Simulation summary

[HSE] CeNdGeCl2 (space group P3m1) (remark: 4f levels left out): calculated E_g (direct) = 0.57 eV